Formula	Symmetry	Case	Functional	Remark	Result
wurtzite aluminum nitride	P6_3mc, No. 186	S–vacancy pair moving on the N sublattice, path: the lowest for long-range travel within one plane, charge +2	DFT (r2SCAN)	the pair may not be bound; a rival form or path lies close; a doubtful electronic state; not checked against measurements	activation energy for migration under hydrostatic strain, volume change -1.5% 4.728 eV; activation energy for migration under hydrostatic strain, volume change +1.5% 4.630 eV; hopping barrier for (001) biaxial strain of -2% 4.769 eV; hopping barrier for (001) biaxial strain of +2% 4.585 eV; diffusion barrier for the most favourable orientation under uniaxial [100] loading, strain -1% 4.585 eV; diffusion barrier for the most favourable orientation under uniaxial [100] loading, strain +1% 4.598 eV
gas-phase dissociation SiH2(NHtBu)2 → SiH(NHtBu)2 + H	-	-	PBE0-D3(BJ)//ωB97X-D3(BJ)	not checked against measurements	BDE(0 K) 3.75 eV